Ba<sub>3</sub>F<sub>8</sub>Ra (Pm-3m) / PET-MAD-S 1.6 (machine-learned potential) / VRH shear modulus G 26.70 GPa / E<sub>Hill</sub> 69.66 GPa / maximum phonon frequency at Γ (simulation cell) 306.0 cm⁻¹ / mixing enthalpy with respect to Fm-3m RaF<sub>2</sub> and Fm-3m BaF<sub>2</sub> -11.53 meV per atom / Hill-averaged Poisson ratio 0.304 / longitudinal sound velocity v<sub>l</sub> (polycrystalline) 4.200 km s⁻¹